Computed values

r2SCAN gives RuKCsO4 in P-3m1, no. 164 a magnetic moment of 0.0 μB per atom.